DFT (r2SCAN) gives the lanthanum iron rhodium silicide LaFeRhSi₂ (P4/nmm, #129) (element: Fe) a range of the isomer shifts of ⁵⁷Fe's sites of 0.00 mm/s and a quadrupole splitting of ⁵⁷Fe of 0.21 mm/s.